Computed values

[hybrid DFT (HSE06)] yttrium silver sulfide YAgS2 (space group P-42_1m, #113), on the lattice of YAgSe2: calculated Eg (direct) = 2.225 eV
[DD-RSH-CAM+SOC] SrI2 (space group P-62m): calculated Eg (direct) = 4.576 eV
[SCAN0] MgBeGe2P4 (space group I-4, #82), -1% biaxial strain in the (110) plane: calculated Eg (direct) = 2.652 eV
[PBEsol+D3] Zn3SSe2 (space group I-4m2): calculated Eg (direct) = 1.572 eV
[GFN1-xTB (tight binding)] Zr3SSe5 (space group P3m1, #156) (remark: doubtful: it relaxed to a cell whose proportions differ from the given one's by over 8%): calculated Eg (direct) = 0.058 eV
[hybrid DFT (HSE06)] AlB3N4 (space group P-43m, #215), -1.5% uniaxial strain along [110]: calculated Eg (direct) = 4.820 eV
[M06] InPO4 (space group Cmmm, #65), +1.8% shear strain between [010] and [100]: calculated Eg (direct) = 3.605 eV
[QSGW] ordered Mg0.2Hg0.8Se (space group I-4, #82): calculated Eg (direct) = 0.808 eV
[DFT (LDA)] ordered Sc0.75Al0.25N (space group Pm-3m, #221): calculated Eg (direct) = 0.285 eV
[hybrid DFT (HSE06)] Rb2HOBr (space group P2_1/m, #11): calculated Eg (direct) = 5.000 eV
[B1WC] B4PAsSb2 (space group Pmm2, #25): calculated Eg (direct) = 1.091 eV
[hybrid DFT (HSE06)] ordered Cd0.2Zn0.8Te (space group P3m1, #156), -2% biaxial strain in the (0001) plane: calculated Eg (direct) = 1.789 eV
[hybrid DFT (HSE06)] MgPb3S2Se2 (space group Pmm2, #25): calculated Eg (direct) = 0.685 eV, hole effective mass (harmonic mean over directions) = 0.127 m_e
[hybrid DFT (HSE06)] Ba2AlTaO6 (space group P4/mmm): calculated Eg (direct) = 2.616 eV
[hybrid DFT (HSE06)] Sr2Sn intermetallic (space group Fm-3m, #225), at 4 GPa: calculated Eg (direct) = 0.758 eV
[hybrid DFT (HSE06)] InGa4P3As2 (space group R3m, #160), +1.5% uniaxial strain along [11-20], other dimensions held: calculated Eg (direct) = 1.459 eV, strain energy per atom = 2.256 meV atom⁻¹, uniaxial stress (tension positive) = 2.118 GPa